DFT results

HSE06+rVV10 on r2SCAN+rVV10 geometries run on single Mn atom on suspended single-layer 1H-MoTe₂ with one V_Te in the top face (remark: not checked against measurements; the path didn't fully converge; assumes that the spin changes freely; leaving the opening costs more) finished: E_b(top→bottom) through the sheet, referenced to the landing site = 1.79 eV, penetration barrier from below, relative to the landing site = 1.79 eV
HSE06-D3(BJ)//r2SCAN+rVV10 with a ωB97M-V cluster correction run on mono-Cl-terminated Si(100)-(2×1) (one Cl bonded to each dimer atom), etch step (*Si)GeCl3 + Cl(g) → *Si• + GeCl4(g) (Cl• breaking the last Ge-Si back bond, from the Ge side; once the site has reacted with 2 Cl2; Ge in place of the reacting Si atom), cell area 1.18 nm² (remark: not checked against measurements; includes the strain of a crowded layer; without the halogen atom's spin-orbit coupling) finished: binding energy of the reactant on the surface before reaction (negative if bound) = -0.22 eV
vdW-DF2 run on COS adsorbed on TiN(111), with a full layer of NH in the places of the next N, coverage 1.08 per nm², intact (remark: not checked against measurements; an idealized termination; at best metastable, as a reacted form is lower in r2SCAN+rVV10) finished: adsorption energy E_ads (negative = exothermic) = -0.23 eV
r2SCAN+rVV10 run on SiH₄ adsorbed on AlN(101̄0) with one OH on each top Al and one H on each top N, intact molecule, surface coverage 1.08 nm^-2 (remark: not checked against measurements; the surface is metastable, as it has a lower form) finished: adsorption energy E_ads (negative = exothermic) = -0.31 eV
binary-encounter-Bethe (BEB) theory on Hartree-Fock orbitals with an ωB97M-V threshold run on gaseous Cu(OAc), name: (acetato)copper (remark: not checked against measurements; its ionization threshold is unsure; Hartree-Fock's electronic state may differ from DFT's) finished: total cross section for ionization by electron impact at 10 eV = 0.0706 Å², total cross section for ionization by electron impact at 12 eV = 0.267 Å², total cross section for ionization by electron impact at 15 eV = 0.929 Å², total cross section for ionization by electron impact at 20 eV = 2.68 Å², total cross section for ionization by electron impact at 30 eV = 5.67 Å², total cross section for ionization by electron impact at 50 eV = 8.69 Å²
ωB97M-V/SMD//B3LYP-D4 with 12 explicit outer waters run on aqueous-phase [TeO(C₂H₃O₂)(OH)₄]−, octahedral, singlet, ligand bound by 1 carboxyl O; ligand, in any protonation state: acetate finished: total IAO charge on the outer water molecules = -0.24 e
r2SCAN+rVV10 run on ZrO₂ in the polar orthorhombic phase (space group Pca2_1, No. 29) with uncompensated V_O on 1.56% of O sites, monodomain (001) film under -2% biaxial epitaxial strain, Zr₃₂O₆₃ cell, long axis along 1, polarization (relative to fluorite) along 3 finished: e33^clamped-ion = 0.70 C/m2, e33 (internal-strain contribution) = -1.92 C/m2, clamped-ion elastic constant C33 = 428 GPa
HSE06 hybrid DFT run on rutile TiO₂ (P4₂/mnm, tetragonal), Ag_Ti, net spin moment: 1 μB for charge -2, 0 μB for charge -3 (remark: depends on the cell's size) finished: ΔQ (-2/-3) = 1.89 amu^½ Å, largest single-atom relaxation between charge states -2 and -3 = 0.17 angstrom
HSE06 hybrid DFT run on yttrium aluminum garnet (Y₃Al₅O₁₂), Na_Al, substitutional site 16a, coordination number 6 with O ligands, mean bond length at the site 1.92 Å (remark: a charge may not be stable; the host's gap may be too narrow) finished: (0/2-) thermodynamic transition level above the valence band edge = 1.30 eV, (0/2-) thermodynamic transition level below the conduction band edge = 4.99 eV
HSE06 on r2SCAN geometries run on amorphous InGaZnO4 of low density (5.24 g/cm³), Ga atom (neighbours O at 1.82, 1.83 and 1.83 Å; nearest metal Zn at 2.77 Å; 1.51 Å from the defect) with the most spin in its sphere at an O vacancy (charge +1; the missing O was bonded to 1 Ga and 2 Zn; nearest metals Ga at 1.5 Å, Zn at 1.8 Å, Zn at 2.1 Å, Zn at 3.4 Å and Ga at 3.6 Å) (remark: not checked against measurements; a learned potential made the glass; this method's Ga and In couplings were 30 to 70% too small in two measured radicals; the isotropic part lacks core polarization; this form is never the stable one in HSE06) finished: a_iso for ⁶⁹Ga = 1007 MHz, smallest-magnitude principal component of the ⁶⁹Ga HFC tensor = 949 MHz, ⁶⁹Ga hyperfine coupling A_yy (intermediate-magnitude principal value) = 951 MHz, ⁶⁹Ga hyperfine tensor eigenvalue of greatest magnitude = 1121 MHz
r2SCAN-D4//ωB97X-D3(BJ) run on reaction AlH₂(PH₃)(g) + e⁻ → AlH(PH₃)⁺(g) + H⁻(g) + e⁻ (remark: not checked against measurements) finished: thermodynamic threshold (T = 0 K) = 8.72 eV
optB88-vdW//r2SCAN+rVV10 run on OH-terminated a-WO₃ (4.1 OH/nm²) as a model for tungsten native oxide, reaction O-[C3H9Si]* + MoCl5 → O-MoCl4* + [C3H9Si]Cl at a full inhibitor layer of (dimethylamino)trimethylsilane (bound by SiMe3(NMe2) + H* → SiC3H9* + C2H7N; 2.7 per nm²), supercell area of 1.46 nm² (remark: not checked against measurements; a surface atom is drawn up, over an unknown barrier; one patch of a glass that a learned potential made) finished: E(adsorbed products) − E(separated reactants) = 0.78 eV, ΔE, separated reactants → separated products = 1.03 eV
HSE06 hybrid DFT run on nickel-doped tetragonal HfO₂ (space group P42/nmc) with Ni on 3.12% of its cation sites and compensating vacancies on 1.56% of its O sites, stress-free, Hf₃₁NiO₆₃ SQS supercell, one configuration (remark: not checked against measurements; the tetragonal cell is distorted, and is tetragonal only on average; the cell is held, and may deform if free) finished: one third of the trace of the optical dielectric tensor = 4.41
r2SCAN meta-GGA run on a-In–Ga–Zn–O with cation ratio In:Ga:Zn = 1:2:1, In atom (neighbours O at 2.08, 2.11, 2.12, 2.16 and 2.17 Å; nearest metal Ga at 3.16 Å; 4.88 Å from the defect) at an O vacancy holding one H (charge 0; as H on metal; the missing O was bonded to 1 In and 2 Zn; nearest metals Zn at 1.8 Å, Zn at 1.8 Å, In at 2.6 Å, Ga at 3.3 Å and Ga at 3.7 Å) (remark: not checked against measurements; a learned potential made the glass; this method's Ga and In couplings were 30 to 70% too small in two measured radicals; the isotropic part lacks core polarization; this form is never the stable one in HSE06) finished: isotropic part of the ¹¹⁵In hyperfine tensor = 70.0 MHz, smallest-magnitude principal value of the ¹¹⁵In hyperfine tensor = 67.0 MHz, middle eigenvalue of the In-115 hyperfine matrix (ordered by magnitude) = 67.8 MHz, principal value of A(¹¹⁵In) with the largest magnitude = 75.3 MHz
r2SCAN+rVV10//rev-vdW-DF2 run on BC on the Si-terminated IrSi(011) surface (axes b < a < c) (remark: the same calculation in rev-vdW-DF2 missed its lab check; the surface itself rearranges) finished: E_f [BH₃(g)/CH₄(g)/H₂(g) reference] = 2.11 eV
harmonic transition-state theory on optB88-vdW//rev-vdW-DF2 run on the reaction Ru(CO)4* + O* → Ru(CO)3* + CO2* on Ru(0001) (remark: the same calculation in rev-vdW-DF2 missed its lab check on barriers; only an estimate, as no saddle converged) finished: log10 of the forward rate constant in s⁻¹ at 200 °C, per site at unit coverages = -4.2, log10 of the forward rate constant in s⁻¹ at 300 °C, per site at unit coverages = -1.1, log10 of the forward rate constant in s⁻¹ at 400 °C, per site at unit coverages = 1.1, log10 of the reverse rate coefficient in s⁻¹ per surface site at 300 °C, for unit coverages of the reacting species = 6.6